First-principles data

At the r²SCAN+U level, double perovskite MoNiSr2O6(1 0 1) surface (I4/m) shows a ΔE_ads(CO) at a metal/metalloid cation site of -0.65 eV.